First-principles data

DFT-LDA predicts that a neutral Np interstitial in NpAs2 in P4/nmm (24-atom cell, Np-rich) (remark: doubtful: it includes the strain energy of another functional's geometry) has a formation enthalpy of 2.38 eV.
r²SCAN predicts that Mg_Pd⁰ (site 1 of 5) in MgSc₃Pd₁₂ in No. 123 (32-atom cell, from the pure elements) has a formation enthalpy of 0.08 eV.
r²SCAN predicts that Znᵢ⁰ in YCo₂Zn in No. 160 (32-atom cell, from the pure elements) has a formation enthalpy of 0.90 eV.
r²SCAN predicts that a neutral C interstitial in Sc4Ru3Co in I4/mmm (32-atom cell, from the pure elements) (remark: doubtful) has a formation enthalpy of -0.14 eV.
DFT-LDA predicts that V_P⁰ in Cr₆AlP in No. 200 (32-atom cell, from the pure elements) (remark: doubtful: it includes the strain energy of another functional's geometry) has a formation enthalpy of 4.91 eV.
HSE gives Ga_Pt⁰ in ScPt₂Zn₂Ga₂ in No. 166 (28-atom cell, from the pure elements) (remark: doubtful: it includes the strain energy of another functional's geometry) a formation enthalpy of 1.50 eV.
r²SCAN+SOC gives Hᵢ⁰ in Pt₅Al in No. 189 (36-atom cell, Al-rich) (remark: doubtful: it includes the strain energy of another functional's geometry) a formation enthalpy of 0.70 eV.
r²SCAN predicts that Hᵢ⁰ in VMnNi₁₄ in No. 123 (32-atom cell, from the pure elements) (remark: doubtful: it includes the strain energy of another functional's geometry) has a formation enthalpy of 0.12 eV.
r²SCAN+rVV10+SOC gives Y_Pd⁰ (site 4 of 4) in Y₂TaPd₉ in No. 123 (24-atom cell, from the pure elements) (remark: doubtful: it includes the strain energy of another functional's geometry) a formation enthalpy of 2.00 eV.
SevenNet-l3i5 (machine-learned potential) predicts that V_Au⁰ (4-fold site) in Sr₃Mg₂Au₄Ga₂ in No. 164 (33-atom cell, from the pure elements) has a formation enthalpy of 1.61 eV.
r²SCAN gives La_Ag⁰ in SrLa₂Ag₂Al₇ in No. 12 (36-atom cell, from the pure elements) a formation enthalpy of 1.73 eV.
HSE predicts that a neutral Si interstitial in Si5C in P2/m (24-atom cell, Si-rich) (remark: doubtful: it includes the strain energy of another functional's geometry) has a formation enthalpy of 1.40 eV.
r²SCAN+SOC predicts that V_Sb⁰ in Au₂Ga₂Sb in No. 194 (30-atom cell, from the pure elements) has a formation enthalpy of 0.53 eV.
r²SCAN gives V_Sc⁰ in Ba₃Sc₂TaO₉ in No. 164 (30-atom cell, from the pure elements) a formation enthalpy of 15.63 eV.
r²SCAN gives V_Te⁰ in Tl₂ZnSiTe₄ in No. 121 (32-atom cell, from the pure elements) a formation enthalpy of 1.85 eV.
HSE gives Auᵢ⁰ in CaPt₄Au₈ in No. 12 (26-atom cell, from the pure elements) (remark: doubtful: it includes the strain energy of another functional's geometry) a formation enthalpy of 1.50 eV.
GGA-PBEsol predicts that a neutral Sb-on-Au antisite in AuSn2Sb in R-3m (28-atom cell, from the pure elements) (remark: doubtful) has a formation enthalpy of 0.31 eV.
DFT-LDA gives a neutral Se-on-Mo antisite in WMoSe4 in R3m (24-atom cell, from the pure elements) (remark: doubtful: it includes the strain energy of another functional's geometry) a formation enthalpy of 4.91 eV.
GGA-PBEsol gives V_Ge⁰ (next to 3 Ni and 6 Ta) in TaNiGe in No. 189 (27-atom cell, from the pure elements) a formation enthalpy of 2.38 eV.
r²SCAN+SOC gives V_Pd⁰ in ScPdGa₄ in No. 11 (24-atom cell, from the pure elements) (remark: doubtful: it includes the strain energy of another functional's geometry) a formation enthalpy of 1.63 eV.
GGA-PBEsol predicts that V_Si⁰ (next to 3 Co, 4 Hf, 1 Si and 1 Zr) in Hf₂ZrCo₂Si₃ in No. 63 (48-atom cell, from the pure elements) has a formation enthalpy of 3.38 eV.
SevenNet-0+D3(BJ) (machine-learned potential) gives V_Mg⁰ in MgAl₄O₇ in No. 15 (48-atom cell, from the pure elements) a formation enthalpy of 9.40 eV.
optB88-vdW gives a neutral Al vacancy (next to 12 Al) in TaAl7 in Fm-3m (64-atom cell, Al-rich) (remark: doubtful: it includes the strain energy of another functional's geometry) a formation enthalpy of -0.51 eV.
r²SCAN gives V_Ge⁰ (site 2 of 4) in Sn₇Ge₄Si in No. 156 (36-atom cell, from the pure elements) a formation enthalpy of 2.06 eV.